First-principles data

Within GGA-PBEsol, a neutral vacancy on the N sublattice (next to 4 Al) in trigonal GaAl3N2As2 (P3m1, #156) (32-atom host supercell) is found to have a density of states within about 0.4 eV of the Fermi level of 0.196 states/eV per atom.
orthorhombic Y8Nb4Ir16GaSi11 (Imm2, #44) was studied in GGA-PBEsol, where its density of states within about 0.4 eV of the Fermi level equals 0.561 states/eV per atom.
Within N12, tetragonal Fe4CoPd2Cu (P4/mmm, #123) is found to have a density of states within about 0.4 eV of the Fermi level of 0.972 states/eV per atom, a spin polarisation near the Fermi level of -47.44 % and a largest spin moment on one atom of 2.604 μB.
Within HSE, an In substitutional on Pd in tetragonal Sr2Pd2Ag (P4/mbm, #127) (1 of 12 replaced) is found to have a density of states within about 0.4 eV of the Fermi level of 0.370 states/eV per atom.
HfFe5B2 (Immm) was studied in r2SCAN+rVV10, where its density of states within about 0.4 eV of the Fermi level equals 0.381 states/eV per atom, its spin polarisation near the Fermi level equals -3.32 % and its largest spin moment on one atom equals 2.437 μB.
Bi2Te3-type In2Te3 was studied in PBEsol+D3(BJ), where its density of states within about 0.4 eV of the Fermi level equals 0.370 states/eV per atom.
Within r2SCAN+rVV10, a Pb substitutional on Sb in rhombohedral BaRh2Sb (R-3m, #166) (1 of 8 replaced) is found to have a density of states within about 0.4 eV of the Fermi level of 0.444 states/eV per atom.
Within LDA, Cu9Al4 (P-43m) is found to have a density of states within about 0.4 eV of the Fermi level of 0.175 states/eV per atom.